Within r2SCAN+U, Mo1 O4 Sc1 in P2/c is found to have a net moment of 0.0 μB per atom.
perovskite strontium stannate in Pnma was studied in r2SCAN, without spin-orbit coupling, averaged at 300 K, over all directions, where its mean hole mass equals 2.06 mₑ.
Within constrained RPA (on r2SCAN's bands without spin), Bi1 Ca2 Cr1 O6 in Cmc21 (bands: r2scan) is found to have a repulsion U in the frontier d bands by constrained RPA of 3.8 eV, a Hund's coupling J in the frontier d bands by constrained RPA of 0.39 eV, a ratio U/W of the frontier d bands by constrained RPA of 18.27 and a ratio of the cost of moving an electron between two ions to its orbitals' spread by hopping of 13.79.
Si on Cd's site in CdIn2SnAs4 in I-42m was studied in a hydrogen-like model (on r2SCAN's band mass) (remark: a hydrogen-like estimate), where its defect's donor level by HSE06, below the conduction-band bottom equals 0.00 eV and its defect's deepest level by HSE06, from the nearer band edge equals 0.01 eV.
dizirconium silicide in I4/mcm was studied in r2SCAN+rVV10, where its net moment equals 0.0 μB per atom.
Within the study of a defect (r2SCAN, against HSE06's band edges, with one trapped carrier's self-interaction removed), N incorporated on the O sublattice in Al2 O5 Sn1 in Cmcm is found to have a defect's formation energy in mid-gap, under the growth that favours it of 2.49 eV.
Sc2Ir5B3 in P4/mbm (no spin) was studied in DFT-r2SCAN, where its volume equals 12 Å³ per atom.
praseodymium bismuthide in Fm-3m was studied in r2SCAN+rVV10, where its bulk modulus equals 56 GPa.
Within DFT-r2SCAN, a neutral vacancy on the Se sublattice in Rb2 Se4 Te1 in C2/m is found to have a change of the net moment by a vacancy of 0.00 μB.
When MgTiO3 (R-3) is measured, the band gap is 3.7 eV (298 K). LiNbO3-type magnesium titanate was studied in DFT-HSE06, where its calculated band gap equals 5.1 eV.
Sc2GeO5 in C2/c was studied in DFT-r2SCAN, where its bulk modulus equals 129 GPa.
Within DFT-r2SCAN, Pt2 Sm1 Zn3 in P6/mmm is found to have a shear modulus of 53 GPa and a Young's modulus of 140 GPa.